Simulation summary

Q: What does r²SCAN give for a (0001)-oriented surface of Ti<sub>6</sub>Ta<sub>3</sub>Au<sub>4</sub>C<sub>6</sub> [R3m]?
A: The surface energy is 0.9 J m⁻².

Q: What does r²SCAN give for AgCu3O4 [Cmmm]?
A: The bulk modulus B is 149 GPa.

Task: estimate the r²SCAN result for Ni<sub>6</sub>GaSi [P4/mmm].
Answer: E<sub>f</sub> -0.4 eV/atom

Task: estimate the r2SCAN+rVV10 result for CaZnSe<sub>2</sub> [P3m1].
Answer: calculated smallest direct band-gap energy E<sub>g</sub>,dir 1.54 eV

Q: What does r²SCAN give for Al<sub>4</sub>BiSb<sub>3</sub> [I-42m]?
A: The E<sub>f</sub> is -0.2 eV/atom.

Q: What does r²SCAN give for Ta<sub>5</sub>W<sub>2</sub>C<sub>5</sub> [I4/mmm]?
A: The E<sub>f</sub> is -0.6 eV/atom.

Q: What does r2SCAN+U give for Ca4Fe14O25 [R32]?
A: The net magnetic moment μ is 0.5 μ_B/atom.

Task: estimate the r2SCAN+rVV10 result for Bi6Te2S [P-3m1].
Answer: atomic volume 33 Å³ per atom

Q: What does r2SCAN, against HSE06's band edges give for substitutional phosphorus on the sulfur site in RbZn<sub>3</sub>GaS<sub>5</sub> [C2/c]?
A: The acceptor ionization energy is 1.30 eV, the depth ΔE of the deepest defect level from the closer of E<sub>c</sub> and E<sub>v</sub> is 1.30 eV, the peak emission energy E<sub>em</sub> of the defect is 1.76 eV and the classical capture barrier height in the configuration coordinate diagram is 1.98 eV.

Q: What does r2SCAN+rVV10 give for Cs<sub>2</sub>Pd<sub>3</sub>RhTe<sub>6</sub> [R-3m]?
A: The E<sub>f</sub> is -0.6 eV/atom.

Q: What does r²SCAN give for a (1 1 2)-oriented surface of trisodium vanadate [I-42m]?
A: The surface energy is 0.6 J m⁻².

Task: estimate the r2SCAN+rVV10 result for LaHfTaO<sub>6</sub> [Pna2<sub>1</sub>].
Answer: density 8.26 g/cm3, energy above the convex hull of competing phases 3 meV/atom and energy of cohesion 7.70 eV/atom

Q: What does r2SCAN+rVV10 give for MgAl<sub>2</sub>Te<sub>2</sub>S<sub>2</sub> [R-3m]?
A: The calculated bandgap is 2.7 eV.

Task: estimate the HSE result for GaAl<sub>3</sub>P<sub>4</sub> [Pmn2<sub>1</sub>].
Answer: calculated smallest direct band-gap energy E<sub>g</sub>,dir 2.51 eV and calculated band gap in the presence of spin-orbit coupling 2.29 eV

Q: What does r²SCAN give for ScZr2CN2 [P-3m1]?
A: The bulk modulus B is 235 GPa.

Q: What does r²SCAN give for KErSi<sub>2</sub>O<sub>6</sub> [C2/c] (remark: 4f moments left out)?
A: The net magnetic moment μ is 0.0 μ_B/atom.

Q: What does HSE give for ThSi<sub>2</sub>N<sub>2</sub> [P-3m1]?
A: The calculated smallest direct band-gap energy E<sub>g</sub>,dir is 0.23 eV and the calculated band gap in the presence of spin-orbit coupling is 0.19 eV.

Task: estimate the DD-r2SCANH with spin-orbit coupling result for KCu<sub>3</sub>Se<sub>2</sub> [P-3m1].
Answer: calculated bandgap 2.4 eV

Task: estimate the r²SCAN result for Sc11Nb3O24 [P1].
Answer: bulk modulus B 182 GPa

Task: estimate the HSE06+D3 result for AgMgCdAlTe<sub>4</sub> [I-4].
Answer: E<sub>f</sub> -0.5 eV/atom

Task: estimate the RPBE result for a (1 1 -1)-oriented surface of Dy<sub>2</sub>Ru<sub>2</sub>Sn [C2/c].
Answer: RPBE ΔE<sub>ads</sub>(*N) -0.85 eV

Q: What does r²SCAN give for interstitial H in Mo5TcGe6Si6 [Cmm2]?
A: The E<sub>bind</sub> (single H interstitial) is -1.13 eV, the relaxation volume Ω<sub>rel</sub> of an interstitial hydrogen atom is 3.9 Å³ and the change in total magnetic moment of the cell on adding one H atom is 1.23 Bohr magnetons.

Q: What does evGW0 from r2SCAN give for Ru2Se3S [P21]?
A: The minimum direct band gap (evGW0) is 1.09 eV.

Task: estimate the DD-r2SCANH with spin-orbit coupling result for selenium(IV) oxide [I4/m].
Answer: DD-r²SCANH E<sub>g</sub>(min. direct) − E<sub>g</sub>(fundamental) 0.08 eV